Simulation summary

r²SCAN predicts that the complex formed by a phosphorus-site vacancy and a magnesium dopant on a gallium site in gallium monophosphide (charge +2) (remark: such values missed their lab check, which had only other elements; one k-point can split like atoms by about 0.3 eV) has an initial-state P 2p core-level binding-energy shift relative to the perfect crystal, averaged over 3 atoms 3.0 Å from the defect center of -0.08 eV, an initial-state Ga 2p core-level binding-energy shift relative to the perfect crystal, averaged over 3 atoms 3.6 Å from the defect center of 1.31 eV, an initial-state P 2p core-level binding-energy shift relative to the perfect crystal, averaged over 4 atoms 4.1 Å from the defect center of 0.74 eV, an initial-state Ga 2p core-level binding-energy shift relative to the perfect crystal, averaged over 3 atoms 4.7 Å from the defect center of 0.31 eV and an initial-state P 2p core-level binding-energy shift relative to the perfect crystal, averaged over 3 atoms 5.0 Å from the defect center of 0.78 eV.